First-principles data

* MnRh, thin (110)-oriented layer, thickness of about 8 Å, with substitution of the outermost Mn by Re: revPBE density of states within about 0.2 eV of the Fermi level 1.187 states/eV per atom, spin polarisation near the Fermi level 13.53 %, largest spin moment on one atom 2.969 μB
* (0001)-oriented omega-zirconium surface (P6/mmm), 8.4 Å slab: DFT-PBE density of states within about 0.2 eV of the Fermi level 1.391 states/eV per atom
* alpha-NiS (P63/mmc): WC density of states within about 0.2 eV of the Fermi level 0.658 states/eV per atom, mean Fermi velocity 3.363 10⁵ m/s
* NbSe2 (P63/mmc), sheet, 1 layer: DFT-PBE density of states within about 0.2 eV of the Fermi level 0.877 states/eV per atom